Calculated properties

When an ultrathin sheet of Mo4TiS8Se2 (Cm) (N = 2 layers) is calculated with HSE03, the calculated band gap is 0.00 eV.

We ran PBEsol on a neutral In interstitial in InYAl2N4 (P3m1) (under +3% of biaxial strain in the (0001) plane (on the ordered crystal's own axes), 32-atom cell) (remark: doubtful: the moment doesn't fit the electron count, so bands are partly filled on this k-mesh) and found that its net spin moment of the cell is 0.534 μB and its largest spin moment on one atom is 0.057 μB.

When a substitutional bismuth impurity at the tellurium site in ZnAg2GeTe4 (I-42m) (1-in-16 replacement) is calculated with PBEsol, the substitution energy is 0.93 eV.

We ran GAM on a (10-11)-oriented surface of Bi (P63/mmc) (7.7 Å thick film) (remark: doubtful) and found that its density of states within about 0.2 eV of the Fermi level is 0.944 states/eV per atom.

When Cu2CoAlTi (Cmcm) is calculated with PBEsol+DMFT, the largest lasting moment of a d shell in the paramagnet is 0.458 μB, the largest instantaneous moment of a d shell is 1.615 μB and the mass enhancement of the quasiparticles is 1.655.

When a substitutional phosphorus impurity at the sulfur site (site 3 of 4) in HgCd4S4Te (Cm) (1-in-12 replacement) is calculated with r2SCAN, the lattice constant a is 14.16 Å, the lattice constant b is 4.144 Å, the lattice constant c is 10.50 Å, the mean distance from the doped site to its 4 nearest neighbours is 2.472 Å and the change in volume per atom is -0.355 %.

When AlSb (F-43m) is calculated with GW (G0W0@r2SCAN), the calculated widest gap near the Fermi level is 1.651 eV and the calculated gap between filled and empty levels is 1.651 eV. Experiment gives AlSb (F-43m) a band gap of 1.63 eV (300 K).

When RuCu3Zn4 (P4/mmm) is calculated with AM05, the density of states within about 0.4 eV of the Fermi level is 0.370 states/eV per atom.

We ran r2SCAN on Cu2Hf (P6/mmm) and found that its lattice constant a is 4.231 Å, its lattice constant c is 2.861 Å, its density is 11.44 g/cm³, its mean distance to the nearest neighbour is 2.572 Å and its shortest distance between two atoms is 2.443 Å.

We ran PBEsol on Pb substituting for In (9-fold site) in La5In3O (Fmmm) (1 in 12) and found that its density of states within about 0.4 eV of the Fermi level is 1.025 states/eV per atom.

When the (100) surface of Sr2IrCuO6 (I4/m) (10.6 Å film) is calculated with PBEsol (remark: not the ground state), the net magnetic moment is 0.19 μB/atom.

We ran rMS-RPBEl on a (110)-oriented surface of In6P2As3Sb (P2/m) (6.9 Å thick film) and found that its work function is 4.38 eV.

When Au4Ag4Li3 (Cm) is calculated with r2SCAN, the density of states within about 0.4 eV of the Fermi level is 0.248 states/eV per atom and the energy of mixing from Li3Au8 and Li3Ag8 in the C2/m structure is -44.39 meV/atom.

We ran r2SCAN on V substituting for W in WCr (Pm-3m) (25% V) and found that its lattice constant a is 2.987 Å, its mean distance from the doped site to its 8 nearest neighbours is 2.587 Å and its change in volume per atom is -2.345 %.

When a (11-20)-oriented surface of CuAg6 (R-3) (11.2 Å thick film) is calculated with HSE12, the calculated band gap is 0.00 eV.

When a neutral vacant nitrogen site (site 1 of 4) in AlGa2N2As (Pm) (pure-element reservoirs, 24-atom supercell) is calculated with PBEsol, the formation energy is 1.95 eV.

We ran vdW-DF3-opt2 on MgY2S3 (I4/mmm) and found that its density of states within about 0.2 eV of the Fermi level is 0.275 states/eV per atom.

We ran r2SCAN on a (110) film of Pt4Pd5Zn4 (about 14 Å thick (on the ordered crystal's own axes), with Ir for the outermost Pt) and found that its net magnetic moment is 0.12 μB/atom.

When the (001) surface of NaCoF3 (Pnma) (10.7 Å film) is calculated with HSE06 (remark: not the ground state), the calculated band gap is 4.67 eV.

We ran HSE06 on a (110)-oriented surface of NiRhY3 (P21/m) (13.7 Å thick film) (remark: doubtful: it includes the strain energy of another functional's geometry) and found that its surface energy is 1.29 J/m2.

We ran OFR2 on a neutral B interstitial in ScNbB3 (Cmcm) (50-atom cell) and found that its density of states within about 0.4 eV of the Fermi level is 0.280 states/eV per atom.

When a (11-20)-oriented surface of InCaCsBr6 (P312) (14.4 Å thick film) is calculated with r2SCAN, the ionization energy is 6.92 eV.

We ran SevenNet-l3i5 (machine-learned potential) on Al3CuCo (R3m) and found that its lowest optical phonon at the zone centre (negative if imaginary) is 79.60 cm⁻¹.

When a neutral vacant boron site in Fe3UB2 (P6/mmm) (supercell size: 36 atoms) is calculated with PBEsol, the density of states within about 0.4 eV of the Fermi level is 1.034 states/eV per atom.